hybrid DFT (HSE06) run on Cu₃PtRuTa [Cm], Cm ordering, 42% unlike pairs (remark: doubtful: it includes the strain energy of another functional's geometry) finished: configurational energy (R3m ordering taken as zero) = 1.742 meV/atom
PET-OMAD-S+D3(BJ) (machine-learned potential) run on BaCaSeTe [P2₁/m], Pm ordering, 50% unlike pairs finished: configurational energy (R3m ordering taken as zero) = -2.211 meV/atom
DFT (PBEsol) run on Ti2Ta2Ru2Co3Ni3 [P1] (remark: doubtful: the cells may differ in a second way, such as a distortion that only some of them made, so their differences needn't come from the stated change) finished: configurational energy (R3m ordering taken as zero) = -5.957 meV/atom
DFT (PBEsol) run on NbRb₃Se₃Te [Cmc2₁], Cm ordering, 40% unlike pairs finished: configurational energy (R3m ordering taken as zero) = 0.313 meV/atom, hole effective mass (harmonic mean over directions) = 1.166 mₑ
hybrid DFT (HSE06) run on Be₃STe₃Zn [R3m], Cm ordering, 50% unlike pairs finished: configurational energy (R3m ordering taken as zero) = -0.008 meV/atom
MACE-MPA-0+D3(BJ) (machine-learned potential) run on AlGa₃N₃P [R3m], Cm ordering, 50% unlike pairs finished: configurational energy (R3m ordering taken as zero) = -0.001 meV/atom
MS0 run on ordered Hg₀.₅Zn₀.₅Se [P4̄m2], Pm ordering, 67% unlike pairs (remark: doubtful: it includes the strain energy of another functional's geometry) finished: configurational energy (R3m ordering taken as zero) = -13.46 meV/atom
mBEEF run on CaIr₃RhSr [R3̄m], R3̄m ordering, 75% unlike pairs (remark: doubtful: it includes the strain energy of another functional's geometry) finished: configurational energy (R3m ordering taken as zero) = -0.900 meV/atom
DFT-LDA run on AsLaSeSr [C2] (remark: doubtful: it includes the strain energy of another functional's geometry) finished: configurational energy (R3m ordering taken as zero) = 5.991 meV/atom
DFT (r2SCAN) run on BaO₃Sr₃ [Ima2] finished: configurational energy (R3m ordering taken as zero) = 3.368 meV/atom
r2SCAN0 run on Bi₃SbTe₆ [R3̄m], R3̄m ordering, 17% unlike pairs (remark: doubtful: it includes the strain energy of another functional's geometry) finished: configurational energy (R3m ordering taken as zero) = -0.148 meV/atom
WC run on HgMg₃Se₃Te [Imm2] (remark: doubtful: it includes the strain energy of another functional's geometry) finished: configurational energy (R3m ordering taken as zero) = 2.632 meV/atom
MS1 run on ordered InAs₀.₅Sb₀.₅ [Ima2] (remark: doubtful: it includes the strain energy of another functional's geometry) finished: configurational energy (R3m ordering taken as zero) = -1.449 meV/atom
DFT-LDA run on Au₂InSn [Pm], Pm ordering, 0% unlike pairs (remark: doubtful: it includes the strain energy of another functional's geometry) finished: configurational energy (R3m ordering taken as zero) = 11.80 meV/atom
DFT (r2SCAN) run on Rb3K2CuAsP [R-3m], R-3m order with 100% unlike pairs finished: configurational energy (R3m ordering taken as zero) = 0.023 meV/atom